{"formula": "decomposition of surface-bound Ru(CH₃NC(CH₂)NCH₃) to adsorbed Ru and adsorbed CH₃NC(CH₂)NCH₃ on ruthenium (101̄1)", "xc": "harmonic transition-state theory on r²SCAN+rVV10//rev-vdW-DF2", "remark": "the same calculation in rev-vdW-DF2 missed its lab check on barriers", "log₁₀ of the forward rate constant k_f (s⁻¹) at 200 °C": 4.8, "log₁₀ of the forward rate constant k_f (s⁻¹) at 300 °C": 6.3, "log₁₀ of the forward rate constant k_f (s⁻¹) at 400 °C": 7.3, "log10 of the reverse rate coefficient in s⁻¹ per surface site at 300 °C, for unit coverages of the reacting species": 4.8}
{"formula": "CH₃CH₂OH* → CH₂CH₂OH* + H* on Mo(110)", "xc": "harmonic transition-state theory on optB88-vdW//rev-vdW-DF2", "remark": "the same calculation in rev-vdW-DF2 missed its lab check on barriers", "log₁₀ of the forward rate constant k_f (s⁻¹) at 200 °C": 6.2, "log₁₀ of the forward rate constant k_f (s⁻¹) at 300 °C": 7.2, "log₁₀ of the forward rate constant k_f (s⁻¹) at 400 °C": 8.0, "log10 of the reverse rate coefficient in s⁻¹ per surface site at 300 °C, for unit coverages of the reacting species": 3.0, "base-10 logarithm of the reactive sticking coefficient at 300 °C": -1.5}